{"compound": "Ga6N2P3As", "space_group": "P3m1", "system": "Va_{P}^0 (site 1 of 3), 36-site supercell", "method": "r2SCAN+D3(BJ)-ATM", "remark": "doubtful: the moment doesn't fit the electron count, so bands are partly filled on this k-mesh", "total magnetic moment per cell [μB]": 1.102, "max. atomic spin moment m_s [μB]": 0.200}
{"compound": "NbBr2I2", "space_group": "Immm", "system": "Se substituting for Br, 1 in 12", "method": "DFT (LDA)", "total magnetic moment per cell [μB]": 1, "max. atomic spin moment m_s [μB]": 0.410}
{"compound": "hexagonal YGaO3", "space_group": "P6_3cm", "system": "Be_{Ga}, 1 of 6 replaced", "method": "r2SCAN+D3(BJ)-ATM", "total magnetic moment per cell [μB]": 1, "max. atomic spin moment m_s [μB]": 0.595}
{"compound": "bridgmanite (MgSiO3)", "space_group": "Pnma", "system": "Mo substituting for Mg, 1 in 8", "method": "PBEsol+SOC", "total magnetic moment per cell [μB]": 1.999, "max. atomic spin moment m_s [μB]": 1.664, "maximum absolute m_orb over all atomic sites [μB]": 0.019}
{"compound": "tetragonal LaVO4", "system": "Pd_{V}, 1 of 6 replaced", "method": "mBEEF", "total magnetic moment per cell [μB]": 1, "max. atomic spin moment m_s [μB]": 0.394}
{"compound": "SrSeO3", "space_group": "Pnma", "system": "Sb_{Se}, 25% Sb substitution", "method": "r2SCAN+rVV10", "remark": "doubtful", "total magnetic moment per cell [μB]": 0.200, "max. atomic spin moment m_s [μB]": 0.039}
{"compound": "KCN6O2", "space_group": "P-1", "system": "P_{C}, 1 of 4 replaced", "method": "DFT-PBEsol", "total magnetic moment per cell [μB]": 1, "max. atomic spin moment m_s [μB]": 0.124}
{"compound": "Ag2Cr2O7", "space_group": "C2/m", "system": "Co substituting for Ag, 1 in 6", "method": "DFT-PBEsol", "total magnetic moment per cell [μB]": 2, "max. atomic spin moment m_s [μB]": 1.762}
{"compound": "Mg3Cd3Se4Te2", "space_group": "P3m1", "system": "Bi_{Te} (next to 4 Cd), 1 of 8 replaced", "method": "DFT-HSE06", "remark": "doubtful", "total magnetic moment per cell [μB]": 0.000, "max. atomic spin moment m_s [μB]": 0.000}
{"compound": "rock-salt SrO", "space_group": "Fm-3m", "system": "Si substituting for O, 1 in 16", "method": "PBEsol+SOC", "total magnetic moment per cell [μB]": 1.998, "max. atomic spin moment m_s [μB]": 0.464, "maximum absolute m_orb over all atomic sites [μB]": 0.011}
{"compound": "InFeB2O6", "space_group": "R-3", "system": "Pb substituting for In, 1 in 4", "method": "DFT-r2SCAN", "remark": "not the ground state", "total magnetic moment per cell [μB]": 19, "max. atomic spin moment m_s [μB]": 4.120}
{"compound": "SrRuIrO6", "space_group": "P312", "system": "neutral Kr interstitial, 27-atom cell", "method": "r2SCAN+D3(BJ)", "remark": "doubtful", "total magnetic moment per cell [μB]": 3, "max. atomic spin moment m_s [μB]": 1.399}
{"compound": "MnTi2O4", "space_group": "I41/amd", "system": "neutral Ti vacancy, 28-atom cell", "method": "DFT-HSE06", "remark": "doubtful", "total magnetic moment per cell [μB]": 16, "max. atomic spin moment m_s [μB]": 4.458}
{"compound": "Sc2MnS4", "space_group": "C2/m", "system": "Cu_{Mn}, 1 of 4 replaced", "method": "LC-ωPBE", "total magnetic moment per cell [μB]": 4, "max. atomic spin moment m_s [μB]": 4.550}
{"compound": "MnGaAlO4", "space_group": "Cmcm", "system": "Ga_{Mn}^0, 28-site supercell", "method": "DFT-PBEsol", "remark": "not the ground state; doubtful: the moment doesn't fit the electron count, so bands are partly filled on this k-mesh", "total magnetic moment per cell [μB]": 15, "max. atomic spin moment m_s [μB]": 4.281}
{"compound": "In3Ga3STe5", "system": "Va_{Ga}^0 (next to 1 In and 3 Te) in a sheet, 60-site supercell", "method": "DFT-PBEsol", "total magnetic moment per cell [μB]": 1, "max. atomic spin moment m_s [μB]": 0.203}